DFT results

PBE+D3(BJ) gives a sheet of Fe2AsI in P4mm (2 layers) a density of states within about 0.2 eV of the Fermi level of 0.598 states/eV per atom, a spin polarisation near the Fermi level of 6.60 % and a largest spin moment on one atom of 2.418 μB.
SCC-DFTB (tight binding) gives the (0001) Ag surface in R-3m (4.7 Å slab) a density of states within about 0.2 eV of the Fermi level of 0.349 states/eV per atom.
LDA predicts that a two-dimensional structure of CrAsSe4 in P2/m (1 layer thick) has a density of states within about 0.2 eV of the Fermi level of 0.511 states/eV per atom, a spin polarisation near the Fermi level of 30.09 % and a largest spin moment on one atom of 2.249 μB.
PBE gives the (100) surface of orthorhombic OsB2 in Pmmn (8.7 Å film) a density of states within about 0.2 eV of the Fermi level of 0.254 states/eV per atom.
r2SCAN predicts that the (0001) Pt2Si3 surface in P63/mmc (6.0 Å slab) (remark: doubtful) has a density of states within about 0.2 eV of the Fermi level of 0.311 states/eV per atom.
LDA gives MoN in P63/mmc a density of states within about 0.2 eV of the Fermi level of 0.372 states/eV per atom.
r2SCAN predicts that the (001) Ti2NbN3 surface in Immm (13.6 Å slab) has a density of states within about 0.2 eV of the Fermi level of 0.402 states/eV per atom.
PBEsol gives the (0001) Cu2Al3 surface in P-3m1 (10.1 Å slab) a density of states within about 0.2 eV of the Fermi level of 0.425 states/eV per atom.
PBE gives a film, in (11-20) orientation, of AlAs (ca. 9 Å thick) a density of states within about 0.2 eV of the Fermi level of 0.250 states/eV per atom.
PBEsol predicts that the (010) surface of Ag3CuSn2 in Immm (4.2 Å film) (remark: doubtful) has a density of states within about 0.2 eV of the Fermi level of 0.350 states/eV per atom.
r2SCAN gives BAlSb2 in R3m (remark: doubtful) a density of states within about 0.2 eV of the Fermi level of 0.018 states/eV per atom.
r2SCAN predicts that the (001) alpha-Fe surface (8.5 Å slab) has a density of states within about 0.2 eV of the Fermi level of 0.578 states/eV per atom, a spin polarisation near the Fermi level of -53.30 % and a largest spin moment on one atom of 3.201 μB.
PBE predicts that hcp Co in P63/mmc has a density of states within about 0.2 eV of the Fermi level of 0.856 states/eV per atom, a spin polarisation near the Fermi level of -63.62 % and a largest spin moment on one atom of 1.593 μB. Experimentally, Co (P63/mmc) has an ordered moment of 1.72 μB (for Co, 0 K, neutron diffraction).
PBEsol gives the (110) surface of Li in Fm-3m (6.1 Å film) a density of states within about 0.2 eV of the Fermi level of 0.580 states/eV per atom.
PBE gives the (11-20) MoRu surface in P-6m2 (5.5 Å slab) a density of states within about 0.2 eV of the Fermi level of 1.184 states/eV per atom.
AM05 predicts that CaMnFeP2 in I-4m2 has a density of states within about 0.2 eV of the Fermi level of 0.873 states/eV per atom.
r2SCAN gives the (100) FeCoSi4 surface in C2/m (12.3 Å slab) (remark: doubtful) a density of states within about 0.2 eV of the Fermi level of 0.586 states/eV per atom.
PBE predicts that the (001) surface of AgAs2 in Pnnm (4.5 Å film) has a density of states within about 0.2 eV of the Fermi level of 0.557 states/eV per atom.
PBE gives the (100) rutile WO2 surface (12.3 Å slab) a density of states within about 0.2 eV of the Fermi level of 0.324 states/eV per atom.
r2SCAN gives the (10-10) surface of Hf2CN in P-3m1 (11.0 Å film) a density of states within about 0.2 eV of the Fermi level of 0.455 states/eV per atom.
PW91 gives the (110) InLiO surface in P4/mmm (4.3 Å slab) a density of states within about 0.2 eV of the Fermi level of 0.212 states/eV per atom.
PBEsol gives the (10-10) Ni2Ge surface in P63/mmc (10.3 Å slab) a density of states within about 0.2 eV of the Fermi level of 0.635 states/eV per atom.
PBEsol gives the (010) PtPdSi2 surface in P21/m (3.6 Å slab) a density of states within about 0.2 eV of the Fermi level of 0.634 states/eV per atom.
PBEsol+SOC predicts that PtAg in P-6m2 has a density of states within about 0.2 eV of the Fermi level of 0.484 states/eV per atom and a mean Fermi velocity of 6.656 10⁵ m/s.